Simulation summary

Within r2SCAN+rVV10, La4Sb2PTe (P2/m, no. 10) is found to have an elastic constant (C46) of 21.0 GPa.

C12H8AgN2O4 (P21/c, no. 14) was studied in r2SCAN+rVV10, where its elastic constant (C44) equals 14.6 GPa, its elastic constant (C55) equals 11.3 GPa, its elastic constant (C66) equals 10.6 GPa, its elastic constant (C15) equals 0.8 GPa, its elastic constant (C25) equals -5.0 GPa and its elastic constant (C35) equals -1.5 GPa.